## LiNbO3-type LiOsO3 (R3c)
PBEsol results
formation energy from the elements: -1.41 eV/atom

## Ga2AlAs3 (Imm2), In-for-Ga substitution, 1 of 10 replaced
SevenNet-0 (machine-learned potential) results
substitution energy E_sub: 0.31 eV